Within r2SCAN+rVV10, acetic acid adsorbed on Ge(100)-(2×1), with one SH and one H on each dimer, and every SH on the same side of the row (molecularly adsorbed at 0.78 per nm²) is found to have a slab deformation energy of 0.07 eV, an adsorbate contribution to the deformation energy of 0.04 eV, an adsorbate-slab interaction energy, excluding deformation energies of -0.74 eV and a nonlocal vdW term of the adsorption energy of -0.21 eV. SiH(NMe2)3 adsorbed on Si(111), with one Cl on each top Si atom (coverage 0.87 per nm², intact) was studied in r2SCAN+rVV10 (remark: the gap nearly closes, so it's sensitive to the cell and method), where its slab deformation energy equals 0.00 eV, its adsorbate contribution to the deformation energy equals 0.01 eV, its adsorbate-slab interaction energy, excluding deformation energies equals -0.48 eV and its nonlocal vdW term of the adsorption energy equals -0.37 eV. Within r2SCAN+rVV10, WF6 adsorbed on bare monoclinic ZrO2(001) (coverage 0.93 per nm², intact) (remark: the surface is metastable, as it has a lower form; at best metastable, as a reacted form is lower in r2SCAN+rVV10; a bond of the surface opens) is found to have a slab deformation energy of 4.35 eV, an adsorbate contribution to the deformation energy of 5.00 eV, an adsorbate-slab interaction energy, excluding deformation energies of -12.91 eV and a nonlocal vdW term of the adsorption energy of -0.54 eV. Within r2SCAN+rVV10, Mg(C5H5)2/Mo(110) (clean surface) (molecularly adsorbed at 0.89 per nm²) (remark: partly dissociated, with a bond stretched by over 18%) is found to have a slab deformation energy of 0.81 eV, an adsorbate contribution to the deformation energy of 7.13 eV and an adsorbate-slab interaction energy, excluding deformation energies of -11.33 eV. Within r2SCAN+rVV10, AsH3 adsorbed on fluorinated rutile SnO2(110) with 4.7 terminal and 4.7 bridging F per nm² (molecularly adsorbed at 0.78 per nm²) is found to have a slab deformation energy of 0.02 eV, an adsorbate contribution to the deformation energy of 0.04 eV, an adsorbate-slab interaction energy, excluding deformation energies of -0.44 eV, a nonlocal vdW term of the adsorption energy of -0.16 eV, a ΔZPE_ads of 0.04 eV and a maximum harmonic frequency of the adsorbate of 2271 cm^-1. Within r2SCAN+rVV10, WF6 adsorbed on AlN(10-10), with one F on each top Al and one H on each top N (molecularly adsorbed at 1.08 per nm²) is found to have a slab deformation energy of 0.00 eV, an adsorbate contribution to the deformation energy of 0.02 eV, an adsorbate-slab interaction energy, excluding deformation energies of -0.50 eV and a nonlocal vdW term of the adsorption energy of -0.25 eV. Within r2SCAN+rVV10, aniline adsorbed on GaAs(100)-(2×2), ending in As dimers with one H each (coverage 0.78 per nm², intact) is found to have a slab deformation energy of 0.01 eV, an adsorbate contribution to the deformation energy of 0.00 eV, an adsorbate-slab interaction energy, excluding deformation energies of -0.56 eV and a nonlocal vdW term of the adsorption energy of -0.32 eV. acetylacetone (enol) adsorbed on GaN(0001), with H on three in four of the top Ga atoms (coverage 0.95 per nm², intact) was studied in r2SCAN+rVV10 (remark: the slab has an unscreened polarization field; at best metastable, as a reacted form is lower in r2SCAN+rVV10; a bond of the surface opens), where its slab deformation energy equals 0.61 eV, its adsorbate contribution to the deformation energy equals 0.94 eV, its adsorbate-slab interaction energy, excluding deformation energies equals -3.35 eV and its nonlocal vdW term of the adsorption energy equals -0.49 eV. Within r2SCAN+rVV10, HCOOH adsorbed on bare In0.5Ga0.5As(110) (coverage 0.69 per nm², intact) (remark: the alloy is an ordered stand-in) is found to have a slab deformation energy of 0.12 eV, an adsorbate contribution to the deformation energy of 0.12 eV, an adsorbate-slab interaction energy, excluding deformation energies of -1.15 eV, a nonlocal vdW term of the adsorption energy of -0.18 eV, a ΔZPE_ads of 0.03 eV and a maximum harmonic frequency of the adsorbate of 3095 cm^-1. Within r2SCAN+rVV10, H2O2 over fluorinated c-In2O3(111) (bixbyite, 3.4 F_br per nm²) (molecularly adsorbed at 0.56 per nm²) is found to have a slab deformation energy of 0.13 eV, an adsorbate contribution to the deformation energy of 0.06 eV, an adsorbate-slab interaction energy, excluding deformation energies of -1.56 eV, a nonlocal vdW term of the adsorption energy of -0.18 eV, a ΔZPE_ads of 0.08 eV and a maximum harmonic frequency of the adsorbate of 3168 cm^-1. TDMASn adsorption on bare Pd(111) (molecularly adsorbed at 0.95 per nm²) was studied in r2SCAN+rVV10 (remark: partly dissociated, with a bond stretched by over 18%), where its slab deformation energy equals 0.08 eV, its adsorbate contribution to the deformation energy equals 2.99 eV, its adsorbate-slab interaction energy, excluding deformation energies equals -7.13 eV and its nonlocal vdW term of the adsorption energy equals -1.39 eV. Within r2SCAN+rVV10, GaMe3 adsorbed on β-Si3N4(0001) with 6.0 Cl and 6.0 NH per nm² (molecularly adsorbed at 0.67 per nm²) (remark: at best metastable, as a reacted form is lower in r2SCAN+rVV10) is found to have a slab deformation energy of 0.00 eV, an adsorbate contribution to the deformation energy of 0.00 eV, an adsorbate-slab interaction energy, excluding deformation energies of -0.37 eV and a nonlocal vdW term of the adsorption energy of -0.25 eV.